DFT results

Task: estimate the r2SCAN result for Li₂GeO₃ (P6₁, hexagonal).
Answer: hydrostatic piezoelectric coefficient 3.2 pC/N, least principal strain coefficient in a field along the polar axis -6.7 pC/N, largest piezoelectric shear coefficient 18.7 pC/N and largest coupling of a shear thickness vibration 14.9 %

Q: What does r2SCAN give for BaZnBe2O4 (P-62c)?
A: The calculated band gap is 3.3 eV.